First-principles data

Within r2SCAN on HSE06 geometries, a defect pair of niobium replacing hafnium and fluorine replacing oxygen (Nb_Hf–F_O) in monoclinic hafnium oxide (P2_1/c) (charge +1, spin 1/2, on the O site with 3 Hf at a mean 2.08 Å, about C1 symmetry, nucleus: Hf with 7 O at 2.04 to 2.28 Å, 3.47 Å from the atom with the most spin) (remark: hardly checked against measurements for such a metal; the isotropic part lacks core polarization) is found to have an A_iso(¹⁷⁷Hf) of 8.11 MHz and a ¹⁷⁷Hf anisotropic hyperfine parameter b (A∥ = a + 2b) of 0.33 MHz.